Crystal & Case & Method & Remark & Result \\
\hline
a-Ga2O3 & O atom (bonded to 3 Ga at 1.85 to 1.86 Å), defect-free, quenched sample 4 & r2SCAN meta-GGA & such values missed their lab check; a learned potential made the glass & quadrupole coupling C_Q of ¹⁷O 5.86 MHz; field-gradient asymmetry η 0.43 \\
amorphous InGaZnO4 of low density (4.75 g/cm³) & O atom (bonded to 3 In and 1 Zn at 2.04 to 2.20 Å), defect-free, quenched sample 5 & r2SCAN with semicore states & such values missed their lab check; a learned potential made the glass & quadrupole coupling C_Q of ¹⁷O -1.06 MHz \\